crystal  space group  system  method  result
Ti3Co3Ge2Si  P3  neutral Ge vacancy (next to 3 Co and 6 Ti), 27-atom cell, from the pure elements  MACE-MPA-0 (machine-learned potential)  energy of formation 3.09 eV
trigonal Hf2ZrC3  P-3m1, No. 164  -  DFT-PBEsol  formation energy -0.98 eV atom⁻¹
Co  Fm-3m  (111) surface, 14.0 Å film  WC  magnetization M 1.65 μ_B/atom
(11-20) rhombohedral In2Ga3As4Sb surface  R3m, No. 160  d_slab = 8.4 Å  DFT-PBEsol  EA 3.96 eV